Computed values

amorphous Si3N4 with 4.3 NH2 and 4.3 NH per nm², reaction Si(OH)(OtBu)3 → C12H27O4Si* + H* (by O-H scission, opening one of the surface's Si-N bonds; Si(OH)(OtBu)3 = tris(tert-butoxy)(hydroxy)silane), 1.16 nm² cell | optB88-vdW//r2SCAN+rVV10 (remark: r2SCAN+rVV10 missed its lab check on barriers; a lower path may exist; crowded by its periodic images; its edge-sharing tetrahedra may be unusually reactive; one patch of a glass that a learned potential made; the slab has a lower form) | energy barrier with respect to the adsorbed state: 0.82 eV | transition-state level, with the zero of energy at the separated reactants: -0.87 eV
bare Co(0001), reaction Ru(dmbd)(CO)3 → C9H9O3Ru* + H* (by C-H scission; Ru(dmbd)(CO)3 = tricarbonyl(2,3-dimethylbutadiene)ruthenium), 0.84 nm² cell | r2SCAN+rVV10 (remark: this method missed its lab check on barriers; crowded by its periodic images) | energy barrier with respect to the adsorbed state: 0.57 eV | transition-state level, with the zero of energy at the separated reactants: -2.24 eV
Ge(100)-(2×1), with one Cl on each dimer atom, etch step (*Ge)2(*GeCl)GeCl + HCl(g) → (*Ge)2GeCl2 + *GeHCl (HCl breaking the Ge-Ge dimer bond), 1.28 nm² cell | HSE06-D3(BJ)//r2SCAN+rVV10 (remark: r2SCAN+rVV10 missed its lab check on barriers) | reaction barrier with respect to the adsorbed reactant: 1.61 eV | relative energy of the transition state, with the separated reactants as zero: 1.44 eV | transition-state energy relative to the final state, ETS − EFS: 1.32 eV | max_(i<j) (Ej − Ei) along the reaction path: 1.61 eV
(100)-oriented Si0.5Ge0.5 with a 2×1 surface whose dimer atoms each carry one Cl, etch step (*Ge)2(*SiCl)GeCl + Cl2(g) → (*Ge)2GeCl2 + *SiCl2 (Cl2 breaking the Ge-Si dimer bond), attack on the 2.47 Å bond of Ge, initial distances to Cl, Ge, Ge and Si of 2.16, 2.44, 2.45 and 2.47 Å respectively, 1.22 nm² slab cell | r2SCAN+rVV10 (remark: this method missed its lab check on barriers; a lower path may exist; a state is metallic, and so sensitive to the k-mesh; one random arrangement of the alloy) | reaction barrier measured from the adsorbed initial state: 1.17 eV | transition-state energy minus the sum of the isolated reactant energies: 0.97 eV | back-reaction barrier: 2.72 eV | effective activation energy Ea,eff (greatest rise from any state to any later state): 1.17 eV
clean Si(001)-(2×1) surface with one Sn substituted just below the reaction site, reaction GeH4(g) → GeH3* + H* (dissociative adsorption) at the two atoms of one dimer (bare Si and bare Si), cell cross-section 2.36 nm² parallel to the surface | r2SCAN+rVV10 (remark: this method missed its lab check on barriers) | activation energy with respect to the adsorbed reactant: 0.30 eV | ΔE‡ measured from the infinitely separated reactants: -0.12 eV | reverse barrier height Eb,rev: 2.27 eV
Cu2O(100) with 5.6 bridging OH per nm² (a model of copper's native oxide), carrying the product of O-H* + Ru(PhEt)(Et-chd) → O-Ru(PhEt)(Et-chd·H)*, reaction Ru(PhEt)(Et-chd·H)* + H2 → RuH(PhEt)(Et-chd·H)* + H* (with that H on an atom that held the fragment), cell footprint 1.43 nm² | optB88-vdW//r2SCAN+rVV10 (remark: not checked against measurements; a lower path may exist) | energy barrier with respect to the adsorbed state: 1.07 eV | transition-state level, with the zero of energy at the separated reactants: 0.94 eV
H-capped silicon (100)-(2×1) surface, one H on each atom of the dimers, reaction Mo(PhEt)2 → Mo(PhEt)* + PhEt (with further changes of bonds; Mo(PhEt)2 = bis(ethylbenzene)molybdenum), cell footprint 1.18 nm² | r2SCAN+rVV10 (remark: this method missed its lab check on barriers; a lower path may exist; an electron probably moves on adsorption; crowded by its periodic images; from a constrained structure, not a true saddle) | energy barrier with respect to the adsorbed state: 2.23 eV
non-crystalline Al2O3 with 7.2 surface OH groups per square nanometer, reaction BuNH2 → C4H10N* + H* (by N-H scission; BuNH2 = butylamine), cell footprint 1.11 nm² | rev-vdW-DF2//r2SCAN+rVV10 (remark: r2SCAN+rVV10 missed its lab check on barriers; one patch of a glass that a learned potential made; the slab has a lower form) | energy barrier with respect to the adsorbed state: 1.30 eV | transition-state level, with the zero of energy at the separated reactants: -0.27 eV
a-SiO2, surface OH number density = 4.1 per nm², etch step (*O)2SiF(OH) + HCl(g) → (*O)SiClF(OH) + *OH (HCl breaking the Si-O back bond), site with one Si atom initially bonded to one F (1.59 Å) and three O (1.59, 1.61, 1.63 Å), 1.45 nm² surface cell | r2SCAN+rVV10 (remark: this method missed its lab check on barriers; one patch of a glass that a learned potential made; one site of one small amorphous model; the reference surface relaxed to a lower form; the surface is metastable, as it has a lower form) | reaction barrier with respect to the adsorbed reactant: 1.32 eV | relative energy of the transition state, with the separated reactants as zero: 0.80 eV | transition-state energy relative to the final state, ETS − EFS: 0.49 eV
clean W(110), reaction C6H6 → C6H5* + H* (by C-H scission), cell footprint 1.13 nm² | r2SCAN+rVV10 (remark: this method missed its lab check on barriers) | energy barrier with respect to the adsorbed state: 0.91 eV | transition-state level, with the zero of energy at the separated reactants: -2.02 eV
hydrogenated amorphous silicon carbon nitride (SiCN:H) with 21 at.% H (model composition Si46N32C26H28), reaction Si-H + HF → Si-F + H2 of one molecule with one Si-H bond, at the bond with the lowest TS energy found | PBE0-D3(BJ) on r2SCAN+rVV10 geometries (remark: barely checked against measurements; the glass is a bond-switching model; this glass's gap and easiest reactions may be those of defects; probably about 0.2 eV too low, to judge by coupled cluster on molecules; a higher saddle may lie on the way) | barrier height from the molecule's lowest-energy configuration adjacent to the bond: 0.79 eV
hydroxylated monoclinic HfO2(001), with 7.6 bridging OH per nm², etch step *Hf + *OH + HI(g) → *Hf-I + H2O(g) (HI turning OH into H2O), 1.06 nm² cell | HSE06-D3(BJ)//r2SCAN+rVV10 (remark: not checked against measurements; a barrierless path may exist) | reaction barrier with respect to the adsorbed reactant: 0.14 eV | relative energy of the transition state, with the separated reactants as zero: -0.42 eV | barrier for the reverse step, starting from the adsorbed products: 0.74 eV | overall energy barrier, desorption included (largest energy rise from any state to any later state): 1.14 eV
otherwise H-passivated 4H-SiC(11-20), reaction SiHCl3(g) → SiHCl2* + Cl* (dissociative adsorption; SiHCl2 goes to the C atom and Cl to the Si atom) at two bonded surface atoms (bare Si and bare C), cell cross-section 1.07 nm² parallel to the surface | r2SCAN+rVV10 (remark: this method missed its lab check on barriers) | activation energy with respect to the adsorbed reactant: 0.09 eV | ΔE‡ measured from the infinitely separated reactants: -0.41 eV | reverse barrier height Eb,rev: 1.99 eV | ΔE‡_overall, largest rise from any state to a subsequent one: 0.09 eV
bare TiN(100), reaction SiMe3(NEt2) → C7H18NSi* + H* (by C-H scission, with the H going to the surface's N; SiMe3(NEt2) = (diethylamino)trimethylsilane), 1.16 nm² cell | optB88-vdW//r2SCAN+rVV10 (remark: r2SCAN+rVV10 missed its lab check on barriers) | energy barrier with respect to the adsorbed state: 1.25 eV | transition-state level, with the zero of energy at the separated reactants: 0.25 eV
monoclinic ZrO2(-111) ALD starting surface with 4.5 bridging hydroxyls (OH) per nm², reaction O-H* + (O)2Zr(NMe2)2* → (O)3Zr(NMe2)* + HNMe2 (later ligand exchange; following O-H* + Zr(NMe2)4 → O-Zr(NMe2)3* + HNMe2 and then O-H* + O-Zr(NMe2)3* → (O)2Zr(NMe2)2* + HNMe2; the grafted Zr is bonded to four O of the surface), cell cross-section 1.33 nm² parallel to the surface | RPBE//r2SCAN+rVV10 (remark: r2SCAN+rVV10 missed its lab check on barriers; may be largely strain) | activation barrier relative to an intermediate: 0.77 eV | ΔE‡_rev (adsorbed products): 0.59 eV | overall activation energy, largest rise from any state to a later one, with desorption included: 1.09 eV
borophosphosilicate glass with three B and two P to 14 Si (modelled as Si28B6P4O75), reaction P=O + H2O → P(OH)-OH of one molecule with one P=O bond, at the bond with the lowest transition state found | r2SCAN on r2SCAN+rVV10 geometries (remark: barely checked against measurements; the glass is a bond-switching model; probably about 0.2 eV too low, to judge by coupled cluster on molecules; a higher saddle may lie on the way) | barrier height from the molecule's lowest-energy configuration adjacent to the bond: 0.55 eV